With ωB97M-V/SMD//B3LYP-D4 with no outer waters, we obtain for [Cu(NH3)3]+ (solvent: water) (trigonal planar, singlet) a lowest Wiberg bond order from Cu to ammonia of 0.16 and a highest Wiberg bond order from Cu to ammonia of 0.19. With ωB97M-V/SMD//B3LYP-D4 with no outer waters, we obtain for the aqueous [Cu(NH3)3(H2O)2]²⁺ ion (square pyramidal, doublet) a lowest Wiberg bond order from Cu to ammonia of 0.25, a highest Wiberg bond order from Cu to ammonia of 0.26, a minimum copper–water Wiberg bond index of 0.07 and a maximum copper–water bond order (Wiberg) of 0.14.